{"compound": "AuMg₅", "space_group": "R32", "system": "Ag_Au center, 1 in every 4 substituted", "method": "PBEsol", "lattice parameter a [angstrom]": 5.302, "lattice constant c [angstrom]": 14.73, "mean distance between the dopant and its 12 nearest neighbours [angstrom]": 3.051, "ΔV/V (per-atom volumes) [%]": 0.761}
{"compound": "S₃SeTeZn₅", "space_group": "Imm2", "system": "(010) surface, 7.9 Å slab", "method": "r²SCAN", "CBM depth below vacuum [eV]": 3.42}
{"compound": "ferroelectric orthorhombic hafnium oxide", "system": "(100) surface, 10.4 Å slab", "method": "revPBE", "remark": "doubtful: the cells may differ in a second way, such as a distortion that only some of them made, so their differences needn't come from the stated change", "ionisation energy [eV]": 7.04}
{"compound": "Pb₂Pd", "space_group": "I4/mcm", "system": "(101) surface, 6.7 Å slab", "method": "PBEsol", "⟨dNN⟩ [angstrom]": 2.794, "slab thickness d between the centres of the outermost atoms [angstrom]": 4.955, "minimum nearest-neighbour distance [angstrom]": 2.747}
{"compound": "Zr6CN5", "space_group": "C2/m", "system": "(100) surface, 14.5 Å film", "method": "LDA", "⟨dNN⟩ [angstrom]": 2.216, "slab thickness d between the centres of the outermost atoms [angstrom]": 12.68, "minimum nearest-neighbour distance [angstrom]": 2.143}
{"compound": "wurtzite ZnS", "space_group": "P63mc", "method": "GLLB-SC", "calculated Eg^dir [eV]": 3.728, "expt.": "band gap = 3.91 eV (2H, 2 K, gap at Gamma)"}
{"compound": "orthorhombic ruthenium diboride", "system": "(100) surface, 7.1 Å slab", "method": "PET-OMAD-S (machine-learned potential)", "surface energy γ [J/m²]": 2.77}
{"compound": "beta-gallium(II) sulfide", "space_group": "P6₃/mmc", "system": "2D sheet, 3-layer-thick film", "method": "PBE+D3(BJ)", "cleavage energy Ecl [J/m²]": 0.30}